Calculated properties

When the band of the antisymmetric deformation of CH3 bonded to O (6 modes per cell) at the reacting site after the step Hf-O-H* + Ti(OMe)4 → Hf-O-Ti(OMe)3* + MeOH (earlier: HfCl4 binds at O-H and loses Cl as HCl, then H2O replaces the grafted group's Cl with OH, releasing HCl (three times)) on (101) surface of α-cristobalite SiO₂ with 4.9 Q³ silanols/nm² (cell area 1.6 nm²) is calculated with rev-vdW-DF2 (remark: such values missed their lab check in r2SCAN+rVV10; the product may have lower forms), the harmonic wavenumber (intensity-weighted mean) is 1435 cm-1.